{"formula": "amorphous indium gallium zinc oxide with an atomic ratio of In:Ga:Zn = 4:1:1", "case": "O atom (bonded to 2 In, 1 Ga and 1 Zn; 3.12 Å from the defect) at an O vacancy (charge +2; the missing O was bonded to 3 In and 1 Ga; nearest metals Ga at 2.3 Å, In at 2.6 Å, In at 2.6 Å, In at 2.6 Å and Zn at 2.7 Å)", "xc": "DFT-r2SCAN", "remark": "not checked against measurements; a learned potential made the glass; without the cell's charged background, about 0.2 eV higher per unit of positive charge; with the core hole its sign may differ", "initial-state contribution to the O 1s binding energy shift from the average over O atoms in the defect-free film [eV]": 0.55, "initial-state O 1s core-level binding energy shift relative to the same atom in the defect-free structure [eV]": 0.16}
{"formula": "the reaction Si2Cl6* → SiCl2SiCl3* + Cl* on Ni/Si-terminated NiSi(111) precovered with 1.9 acac per nm²", "case": "1.54 nm² cell, acac: acetylacetonate", "xc": "harmonic transition-state theory on r2SCAN+rVV10//rev-vdW-DF2", "remark": "the same calculation in rev-vdW-DF2 missed its lab check on clean surfaces' barriers; may be too fast, as any rise to the separated fragments isn't counted", "log10(k_f/s⁻¹) at 200 °C": 2.3, "log10(k_f/s⁻¹) at 300 °C": 4.0, "log10(k_f/s⁻¹) at 400 °C": 5.2, "base-10 logarithm of the reaction probability per incident gas molecule at 300 °C, if not blocked by the layer": -7.6}
{"formula": "the gas-phase protolysis WO(OH)F3 + H2O → WO(OH)2F2 + HF", "xc": "transition-state theory with Eckart tunneling on PBE0-D3(BJ)//ωB97X-D3(BJ)", "remark": "the same calculation in ωB97M-V missed its lab check on rates", "log10(k_∞/cm³ molecule⁻¹ s⁻¹) at 100 °C": -15.4, "log10(k_∞/cm³ molecule⁻¹ s⁻¹) at 200 °C": -15.2, "log10(k_∞/cm³ molecule⁻¹ s⁻¹) at 300 °C": -15.1, "log10(k_∞/cm³ molecule⁻¹ s⁻¹) at 400 °C": -14.9}
{"formula": "zinc-blende GaP", "sg": "F-43m", "case": "vanadium at the Ga position, total spin moment of 2 μB in the 0 charge state and 3 μB in the -1 charge state", "xc": "DD-r2SCAN", "remark": "such values missed their lab check", "Franck–Condon shift d_FC in charge state 0, from the geometry of charge state -1 [eV]": 0.20, "Huang–Rhys factor on the q = 0 potential energy surface, starting from the q = -1 structure": 9.7, "effective vibrational energy ħΩ of the charge 0 state along the 0/-1 configuration coordinate [meV]": 19, "Franck–Condon shift d_FC in charge state -1, from the geometry of charge state 0 [eV]": 0.18, "Huang–Rhys factor on the q = -1 potential energy surface, starting from the q = 0 structure": 9.2, "effective vibrational energy ħΩ of the charge -1 state along the 0/-1 configuration coordinate [meV]": 18}
{"formula": "Mo(110) + 0.5 ML O (3-fold hollow, 2×1)", "case": "one impact of a neutral 50 eV Ar atom, incident at 30° from the normal, on a line that passes 0.18 Å from Mo at the top and 1.82 Å from O 1.1 Å above the top, slab at 0 K, depths below the host's highest atom, negative above it", "xc": "r2SCAN molecular dynamics", "remark": "one trajectory, not a mean", "distance from the impinging particle to its closest neighbor after 24.7 fs of simulation time [Å]": 1.36, "distance from the impinging particle to its closest neighbor after 35.4 fs of simulation time [Å]": 2.26, "distance from the impinging particle to its closest neighbor after 45.3 fs of simulation time [Å]": 2.84, "distance from the impinging particle to its closest neighbor after 54 fs of simulation time [Å]": 3.26, "distance from the impinging particle to its closest neighbor after 62.6 fs of simulation time [Å]": 3.68, "distance from the impinging particle to its closest neighbor after 71.2 fs of simulation time [Å]": 3.95}
{"formula": "C-for-Si substitution in the near-interface region of SiO2 on polar-oriented 4H-SiC", "case": "5.2 Å inside the a-SiO2 layer, measured from interface 2 with the C-face (000-1) of 4H-SiC, site bonded to 4 O atoms", "xc": "HISS", "remark": "one site in one model; one charge is only metastable; not converged with the cell's size; the same calculation in HSE06 missed its lab check", "0/-2 CTL referenced to the 4H-SiC VBM [eV]": 4.36}
{"formula": "amorphous HfO2 surface at a coverage of 6.7 F atoms per nm²", "case": "surface Hf atom (bonded to 3 O and 4 F, and to N of the adsorbate; 2.6 Å below the adsorbate-free surface's top heavy atom) beside intact adsorbed SiMe2(NMe2)2, at a coverage of 0.84/nm²", "xc": "HSE06 ΔSCF on r2SCAN+rVV10 geometries", "remark": "its lab check passed, but had no case like this; one small patch, and a learned potential made the glass; the surface is metastable, as it has a lower form; its calibration, in a metal, may not carry over; less sure for a transition metal in a compound", "Hf 4f7/2 binding energy (referenced to the vacuum level of the adsorbate-free surface, calibrated to one measured line) [eV]": 22.75}
{"formula": "zircon (ZrSiO4)", "case": "Pd at an interstitial site", "xc": "DD-RSH-CAM", "remark": "a further charge may be stable; a lower state may be missing; the carriers may be the host's own; a charge may not be stable; this method missed its lab check", "lowest stable charge state [e]": -3}
{"formula": "4H-SiC", "sg": "P6_3mc", "case": "F–Sc complex (F_C–Sc_Si), 4H polytype, charge -1, spin 1/2, on the hexagonal site of Si and the quasi-cubic site of C, about Cs symmetry, nucleus: Si with 4 C at 1.88 to 1.90 Å, 5.18 Å from the atom with the most spin, mean of 2 alike", "xc": "r2SCAN on HSE06 geometries", "remark": "the isotropic part lacks core polarization", "²⁹Si isotropic hyperfine coupling constant [MHz]": -30.9, "axial component b of the ²⁹Si hyperfine tensor (A∥ = a + 2b) [MHz]": -2.24}
{"formula": "an extra S atom in amorphous Ta36Si14N50", "case": "in one cell, at the most stable site, with nearby atoms Si 2.13, Ta 2.48, Ta 2.64, Ta 2.67 Å away", "xc": "DFT-r2SCAN", "remark": "a most stable site has a host atom moved to another place, and a lower one may have been missed; a learned potential made the glass", "net Bader charge of the sulfur atom [e]": -1.21, "approximate partial volume of S [Å^3]": 16.9, "largest single-atom displacement in the host matrix (species: N) [Å]": 2.31}
{"formula": "(111) face of bare platinum", "case": "ordered monolayer of the carboxylic acid C13H23F3O2 (R-COOH → RCOO* + ½ H2, R = 12,12,12-trifluorododecyl), 3.75 × 10¹⁴ molecules/cm², 1 per cell", "xc": "optB88-vdW on rev-vdW-DF2 geometries", "remark": "not checked against measurements", "SAM formation energy per molecule vs the unfunctionalized surface and gas-phase precursor (negative if exothermic) [eV]": -1.73}
{"formula": "cubic Sc2O3", "sg": "Ia-3", "case": "Zr–H complex (Zr_Sc–H_i), most favourable atomic arrangement for each defect charge", "xc": "DFT-HSE06", "remark": "the pair may not be bound; not checked against measurements", "min eig(P_ij), elastic dipole tensor, q = +2, E_F − E_VBM = 0 (positive for expansion) [eV]": 3.5, "middle eigenvalue of the elastic dipole tensor, charge state +2, E_F at the valence band maximum (positive for lattice expansion) [eV]": 5.7, "largest eigenvalue of the defect force-dipole tensor at charge +2, with the Fermi level at the valence band edge (positive when the defect expands the lattice) [eV]": 8.1}
{"formula": "additional S atom in a-Ta4N5", "case": "averaged over structural models", "xc": "DFT-r2SCAN", "remark": "not checked against measurements; a most stable site has a host atom moved to another place, and a lower one may have been missed; a site's energy may be too low, if the glass itself settled; leaves out a cell with no converged saddle; a learned potential made the glass", "ZPE correction to E_D [eV]": 0.00}
{"formula": "ruthenium (0001) bearing a complete H adlayer in the fcc positions", "case": "surface Ru atom (bonded to 3 H and 9 Ru, and to P of the adsorbate; 0.4 Å above the adsorbate-free surface's top heavy atom) beside intact adsorbed PCl3, at a coverage of 0.99/nm²", "xc": "r2SCAN ΔSCF on r2SCAN+rVV10 geometries", "remark": "its lab check passed, but had no case like this", "E_B(Ru 3d5/2) (E_F = 0, calibrated to one experimental line) [eV]": 280.03, "Ru 3d5/2 binding energy shift relative to the substrate peak [eV]": 0.03, "Ru 3d5/2 core-level shift excluding final-state screening, relative to the same line of the substrate [eV]": -0.09, "core-hole screening contribution to the Ru 3d5/2 BE shift relative to the substrate signal [eV]": 0.12}
{"formula": "NbC", "sg": "Fm-3m", "case": "Ag migration by the vacancy mechanism, on Nb's site, paired with a vacancy of Nb", "xc": "DFT-r2SCAN", "Bader charge on Ag in the most stable configuration [e]": -0.10, "μ(Ag) in the lowest-energy state [Bohr magnetons]": 0, "ΔV_rel (ground state) [Å^3]": 0.2, "closest Ag-C contact in the lowest-energy structure [Å]": 2.43, "closest Ag-Nb contact in the lowest-energy structure [Å]": 2.84}
{"formula": "Co diffusion along the coincidence interface of Cu(111) with N-terminated WC-type TaN(0001)", "case": "matched at 4:3 surface cells, rotated by 30°, TaN strained by -0.6% and -0.6%", "xc": "DFT-PBEsol", "remark": "the same calculation in r2SCAN missed its lab check; an idealized interface", "diffusion barrier of the Co_CuV_Cu pair along [-101] [eV]": 1.06, "diffusion barrier of the Co_CuV_Cu pair along [1-21] [eV]": 1.06}
{"formula": "gas-phase ligand exchange between MoH2Cl3 and BH3 to form MoH3Cl2 and BH2Cl", "xc": "collision-limit rate theory on PW6B95-D3(BJ)//ωB97X-D3(BJ)", "remark": "not checked against measurements; no saddle was found, and the real rate may be far lower; the pair may lose H2 instead", "log10 k_∞ at 100 °C (upper limit, k_∞ in cm³ molecule⁻¹ s⁻¹)": -9.8, "log10 k_∞ at 200 °C (upper limit, k_∞ in cm³ molecule⁻¹ s⁻¹)": -9.7, "log10 k_∞ at 300 °C (upper limit, k_∞ in cm³ molecule⁻¹ s⁻¹)": -9.6, "log10 k_∞ at 400 °C (upper limit, k_∞ in cm³ molecule⁻¹ s⁻¹)": -9.5}
{"formula": "trigonal Te", "case": "W at an interstitial site", "xc": "DD-RSH-CAM", "remark": "an unsure finite-size correction; a lower state may be missing; spin-orbit coupling matters here, and is left out; less sure for a partly filled d or f shell; this method missed its lab check", "(+/0) defect level below the bottom of the conduction band [eV]": 0.17}
{"formula": "MgZn3Se4", "sg": "P-43m", "case": "Bi at the Zn position, ordered alloy", "xc": "DFT-HSE06", "remark": "spin-orbit coupling matters here, and is left out; a charge may not be stable; a lower state may be missing; the host's gap may be too narrow", "(2+/+) defect level above the top of the valence band [eV]": 0.01, "(2+/+) defect level below the bottom of the conduction band [eV]": 2.63}
{"formula": "In-Ga-O in the amorphous phase (In:Ga at. ratio 2:1)", "case": "O atom (bonded to 3 In and 1 Ga; 3.21 Å from the defect) at interstitial H (charge -1; as H on metal; nearest metals In at 1.8 Å, In at 1.8 Å, Ga at 3.0 Å, Ga at 3.1 Å and In at 3.3 Å)", "xc": "DFT-r2SCAN", "remark": "such values missed their lab check; a learned potential made the glass; usually not the lowest form at this charge; the sign means little, as η is near 1", "¹⁷O quadrupolar coupling constant C_Q [MHz]": 2.57, "electric field gradient asymmetry parameter": 0.91}
{"formula": "rhombohedral perovskite LaAlO3", "case": "Mg–vacancy complex (Mg_Al–Vac_Al), charge -2, atom: O with 1 O at 1.49 Å, 1 Al at 2.09 Å and 4 La at 2.59 to 2.82 Å, 1.8 Å from the defect", "xc": "DFT-r2SCAN", "ground-state Bader charge of O [e]": -0.82, "O Bader charge variation ΔQ with respect to the perfect lattice [e]": 0.73}
{"formula": "interstitial Ti in amorphous Ni55W45", "case": "optimized from starting points in the largest free-volume pockets, avg. over sites", "xc": "RPBE on r2SCAN geometries", "remark": "not checked against measurements; a learned potential made the glass", "solution energy with bulk titanium as the reference state [eV]": -0.53, "saddle-point solution energy of the lowest-barrier hop vs. bulk Ti [eV]": 1.95}
{"formula": "Ga-Zn-O in the amorphous phase (Ga:Zn at. ratio 5:1)", "case": "O atom (bonded to 2 Ga and 1 Zn; 3.01 Å from the defect) at an O vacancy (charge 0; the missing O was bonded to 3 Ga; nearest metals Ga at 1.5 Å, Ga at 1.6 Å, Ga at 2.1 Å, Ga at 3.6 Å and Ga at 3.7 Å)", "xc": "DFT-r2SCAN", "remark": "not checked against measurements; a learned potential made the glass; with the core hole its sign may differ", "initial-state contribution to the O 1s binding energy shift from the average over O atoms in the defect-free film [eV]": -0.10, "initial-state O 1s core-level binding energy shift relative to the same atom in the defect-free structure [eV]": -0.19}
{"formula": "amorphous In-Ga oxide (In:Ga = 1:2)", "case": "In atom (bonded to 5 O; to 6 O without the defect; 3.51 Å from the defect) at an O vacancy (charge +2; the missing O was bonded to 2 Ga; nearest metals Ga at 2.2 Å, Ga at 2.7 Å, Ga at 2.9 Å, In at 3.4 Å and In at 3.5 Å)", "xc": "DFT-r2SCAN", "remark": "such values missed their lab check, which had only other elements; a learned potential made the glass", "¹¹⁵In quadrupolar coupling constant C_Q [MHz]": 279, "electric field gradient asymmetry parameter": 0.17}